PBEsol gives neutral interstitial H in ZrTa2NbN4 in P-6m2 (32-atom cell, chemical potentials of the pure elements) a formation energy of 0.75 eV.
PBEsol predicts that a neutral vacant Hg site in BeHgGeSe4 in I-4 (35-atom cell, chemical potentials of the pure elements) (remark: doubtful) has a formation energy of 2.39 eV.
r2SCAN+rVV10 predicts that a neutral vacant W site (16-fold site) in W4Ni9 in R-3m (Ni-rich case, periodic cell with 52 atoms) has a formation energy of 3.53 eV.
r²SCAN gives a neutral Ag-on-Al antisite in Ca5Ag2Al in Fmmm (32-atom cell, chemical potentials of the pure elements) a formation energy of -0.01 eV.
PBEsol predicts that a neutral Ag-on-Bi antisite in AgZnBi in C2/m (24-atom cell, chemical potentials of the pure elements) (remark: doubtful: a reported test of magnetic order or of stability may not show what is said of it) has a formation energy of 0.47 eV.
PBEsol predicts that a neutral vacant Sc site in ScAgZn2 in Fm-3m (32-atom cell, chemical potentials of the pure elements) has a formation energy of 1.39 eV.
r²SCAN predicts that a neutral Fe-on-Hf antisite in Hf4FeIr3 in I4/mmm (32-atom cell, chemical potentials of the pure elements) has a formation energy of 1.65 eV.
SevenNet-0 (machine-learned potential) gives a neutral Ca-on-Ba antisite (4-fold site) in Ba3CaMg in Cmcm (30-atom cell, chemical potentials of the pure elements) a formation energy of -0.08 eV.
PBEsol predicts that a neutral vacant Te site (site 1 of 4) in Cd3ZnTe4 in Pmc21 (32-atom cell, chemical potentials of the pure elements) has a formation energy of 2.46 eV.
PBEsol predicts that a neutral vacant Ga site (7-fold site) in HfV6Ga6 in Immm (26-atom cell, chemical potentials of the pure elements) (remark: doubtful: it relaxed to a cell whose proportions differ from the given one's by over 8%) has a formation energy of 2.61 eV.
SevenNet-0 (machine-learned potential) predicts that neutral interstitial H in AlBAs2 in P1 (24-atom cell, chemical potentials of the pure elements) has a formation energy of 0.55 eV.
vdW-DF2 predicts that a neutral Hf-on-Sn antisite (site 1 of 3) in HfSn3S4Se4 in P3m1 (36-atom cell, chemical potentials of the pure elements) (remark: doubtful: it includes the strain energy of another functional's geometry) has a formation energy of -3.67 eV.